First-principles data

DFT (r2SCAN) run on Zn substituting for Ni at the Σ3 (112)[1-10] symmetric tilt grain boundary in CsCl-type NiAl, 2.49 at/nm² of solute finished: shortest zinc-nickel distance = 2.42 angstrom, shortest zinc-aluminum distance = 2.52 angstrom, expansion normal to the boundary relative to the clean boundary = 0.06 angstrom